Calculated properties

crystal, space group, theory, manganese phonon band centre [1/cm], cobalt phonon band centre [1/cm], germanium phonon band centre [1/cm]
MnCoGe, Pnma, r²SCAN, 172, 219, 206